Calculated properties

We ran r²SCAN on CaMgB6O8(OH)6·3H2O [P2/c] and found that its formation energy is -1.96 eV/atom.